Calculated properties

Calculations on Ag1 Ga1 Mg2 Te4 in I$\bar{4}$2m with r2SCAN and r2SCAN+rVV10 yield an electronic dielectric constant of 6.75, an ionic dielectric constant of 2.14, an optical refractive index of 2.60, a double refraction of 0.054, an electronic zero-frequency reflectivity R(0) of 0.197 and an electronic polarizability volume of 39.9 Å³ per formula unit.